First-principles data

Q: What does r²SCAN on r²SCAN+rVV10 geometries give for a surface Si atom (bonded to 3 Si, and to Hf of the adsorbate; 0.2 Å above the adsorbate-free surface's top heavy atom) beside the adsorbed product of the step Si-H* + Hf(NEtMe)4 → Si-Hf(NEtMe)3* + HNEtMe on H-terminated Si(100)-(2×1) (one H per dimer atom) (θ = 0.85 nm⁻²) (remark: the product may have lower forms)?
A: The initial-state Bader charge of Si (no core hole) is -0.22 e and the net Bader charge of the core-ionized silicon atom, core-hole charge included is -1.36 e.

Q: What does r²SCAN on r²SCAN+rVV10 geometries give for a surface Si atom (bonded to 4 O; 2.9 Å below the surface's top heavy atom; one of 4 alike) of Cl-terminated α-cristobalite SiO2(101) (4.9 Cl/nm²)?
A: The initial-state Bader charge of Si (no core hole) is 3.24 e and the net Bader charge of the core-ionized silicon atom, core-hole charge included is 3.52 e.

Task: estimate the r²SCAN on r²SCAN+rVV10 geometries result for a surface Si atom (bonded to 4 N, and to O of the adsorbate; 1.7 Å below the adsorbate-free surface's top heavy atom) beside intact adsorbed O3 on amorphous Si3N4 with 4.3 NH2 and 4.3 NH per nm² (coverage 0.86 per nm²) (remark: one small patch, and a learned potential made the glass; the surface is metastable, as it has a lower form; at best metastable, as a reacted form is lower).
Answer: initial-state Bader charge of Si (no core hole) 3.07 e and net Bader charge of the core-ionized silicon atom, core-hole charge included 2.89 e